{"compound": "Na3AlP2", "space_group": "C2/c", "system": "neutral Al monovacancy (V_Al), 24-site supercell", "method": "PBEsol", "average outward relaxation of the first-neighbor shell around the defect [Å]": 0.119, "maximum host-atom displacement [Å]": 0.317}
{"compound": "TiMoS4", "space_group": "P-6m2", "system": "neutral H interstitial defect (H_i), 24-site supercell", "method": "r²SCAN+D3(BJ)", "maximum host-atom displacement [Å]": 0.128}
{"compound": "Zr3CN2(10-10)", "space_group": "P-3m1", "system": "film 8.5 angstroms in thickness", "method": "PBE", "WF [eV]": 3.59}
{"compound": "CsRbSnBr2Cl4", "space_group": "I-4m2", "method": "LDA", "E_f [eV/atom]": -1.68}
{"compound": "rutile TiO2", "space_group": "P42/mnm", "system": "under +1.2% of biaxial strain in the (001) plane", "lab value": "unstrained TiO2 (rutile, P42/mnm): a = 4.58, c = 2.95 Å", "method": "PBEsol", "a-axis length [Å]": 4.649, "unit-cell edge length c [Å]": 2.921}
{"compound": "WTiO4", "space_group": "Imm2", "system": "(100) surface, 6.0 Å film", "method": "PBE", "remark": "doubtful", "WF [eV]": 3.84}
{"compound": "ordered Cd0.6Zn0.4S0.6Se0.4(11-20)", "space_group": "R3m", "system": "film 4.1 angstroms in thickness", "method": "PBE", "electron affinity [eV]": 3.65}
{"compound": "Hf2ZrS6", "system": "neutral S monovacancy (V_S) (next to 2 Hf and 1 Zr) in a sheet, 27-atom supercell, referenced to the pure elements", "method": "LDA", "remark": "doubtful: it includes the strain energy of another functional's geometry", "defect formation enthalpy ΔH_f [eV]": 3.39}
{"compound": "MgZn3S2Se2", "space_group": "P3m1", "method": "MACE-MPA-0 (machine-learned potential)", "E_f [eV/atom]": -0.87}
{"compound": "HfTe2", "space_group": "P-3m1", "system": "neutral Hf interstitial (Hf_i), 27-atom simulation cell, +1.2% equibiaxial strain parallel to (0001)", "method": "LDA", "N(E) within ~0.4 eV of E_F [states/eV per atom]": 0.371}
{"compound": "ordered In0.4Ga0.4Al0.2As(11-20)", "space_group": "R3m", "system": "film 8.4 angstroms in thickness", "method": "PBE", "theoretical smallest direct gap [eV]": 1.077}
{"compound": "stishovite (SiO2)", "space_group": "P42/mnm", "system": "(100) surface, 18.9 Å film", "lab value": "SiO2 (phase not stated): electron affinity = 0.9 eV", "method": "LAK", "electron affinity [eV]": 3.59}
{"compound": "ordered BiSbS1.5Te1.5", "space_group": "Cm", "system": "neutral Bi monovacancy (V_Bi) (next to 6 S), 30-atom supercell, referenced to the pure elements", "method": "PET-OMat-S+D3(BJ) (machine-learned potential)", "defect formation enthalpy ΔH_f [eV]": 2.33}
{"compound": "Rb2CaH4", "system": "thin (001)-oriented layer, thickness t ≈ 15 Å", "method": "r²SCAN", "valence band maximum below the vacuum level [eV]": 4.23}
{"compound": "ZrTi5N6", "space_group": "C2/m", "system": "(100) surface, 13.0 Å film", "method": "PBE", "WF [eV]": 3.01}
{"compound": "ordered Ga0.25Al0.75N(100)", "space_group": "Pmn21", "system": "film 7.8 angstroms in thickness", "method": "PBEsol", "valence band maximum below the vacuum level [eV]": 5.76}
{"compound": "NaCl-type NaH", "system": "Na-site Sn (Sn_Na), 1/16 substitution", "method": "PBEsol", "total spin moment m_s of the cell [Bohr magnetons]": 1, "largest atomic spin magnetic moment [Bohr magnetons]": 0.143}
{"compound": "ordered Zn0.75Cd0.25P2", "space_group": "C222", "method": "PBE+D3", "volume per atom [Å3/atom]": 19.6}
{"compound": "rock-salt NbC", "space_group": "Fm-3m", "system": "(001) surface, 4.4 Å film", "method": "PBEsol", "N(E) within ~0.2 eV of E_F [states/eV per atom]": 0.355}
{"compound": "Si3Ge", "space_group": "P-4m2", "method": "Tersoff (force field)", "volume per atom [Å3/atom]": 20.6}
{"compound": "1T-TiSe2", "lab value": "a = 3.54 Å (CdI2 type)", "method": "PBE+D3(BJ)", "a-axis length [Å]": 3.483, "unit-cell edge length c [Å]": 5.863}
{"compound": "La2LuYO6", "space_group": "Pm", "method": "SevenNet-l3i5+D3(BJ) (machine-learned potential)", "E_f [eV/atom]": -3.57}
{"compound": "CoCu2(110)", "space_group": "I4/mmm", "system": "film 5.2 angstroms in thickness", "method": "PBEsol", "N(E) within ~0.2 eV of E_F [states/eV per atom]": 0.970, "spin polarization near the Fermi level [%]": -68.06, "largest atomic spin magnetic moment [Bohr magnetons]": 1.768}
{"compound": "Al3Ag(111)", "space_group": "Pm-3m", "system": "film 18.8 angstroms in thickness", "method": "RPBE", "WF [eV]": 3.83}
{"compound": "VCo4Ni3Si4", "space_group": "Pm", "method": "PBEsol", "a-axis length [Å]": 4.921, "b-axis lattice constant [Å]": 3.650, "unit-cell edge length c [Å]": 7.174, "conventional unit cell angle β [degrees]": 93.61}
{"compound": "ZnGeAsP", "space_group": "I212121", "method": "PBEsol+D3(BJ)", "directional harmonic mean hole mass ⟨1/m_h*⟩⁻¹ [m_0]": 0.094}
{"compound": "LaYAl2O6", "space_group": "P4/mmm", "method": "PBEsol", "volume per atom [Å3/atom]": 10.4}
{"compound": "WO3", "space_group": "P4/nmm", "system": "under -1% of biaxial strain in the (001) plane", "lab value": "unstrained WO3 (P21/c): band gap = 2.7 eV (indirect)", "method": "PBEsol", "theoretical largest E_g near the Fermi energy [eV]": 0.583, "theoretical HOMO-LUMO energy gap ΔE_HL [eV]": 0.583}
{"compound": "NbSnSe2Te2", "space_group": "P2/m", "method": "rev-vdW-DF2", "volume per atom [Å3/atom]": 28.6}
{"compound": "AlBN2(010)", "space_group": "Pmc21", "system": "film 5.0 angstroms in thickness", "method": "PBEsol", "theoretical smallest direct gap [eV]": 1.954}
{"compound": "ordered Ge0.5Si2.5N4", "space_group": "I-4", "system": "neutral Ge on the Si site (Ge_Si) (site 2 of 2), 28-site supercell", "method": "LDA", "average outward relaxation of the first-neighbor shell around the defect [Å]": 0.086, "maximum host-atom displacement [Å]": 0.087}
{"compound": "ordered AlP0.25As0.75", "space_group": "R3m", "system": "P-site Se (Se_P), 1/4 substitution", "method": "SevenNet-l3i5 (machine-learned potential)", "substitutional energy [eV]": -0.13}